Calculated properties

PBEsol ΔSCF on r2SCAN+rVV10 geometries predicts that a surface Mo atom (bonded to 2 O and 10 Mo, and to C of the adsorbate; 1.0 Å below the adsorbate-free surface's top heavy atom) beside reacted GaEt3 (split into C4H10Ga (on O) and C2H5 (on Mo)) on p(2×1)-O/Mo(110) (0.5 ML, threefold hollow) (surface coverage 0.89 nm⁻²) (remark: its lab check passed, but had no case like this; other products may be lower) has a Mo 3d5/2 BE (vs. E<sub>F</sub>, one-point calibration to experiment) of 228.32 eV and a Mo 3d5/2 BE shift from the substrate signal of 0.42 eV.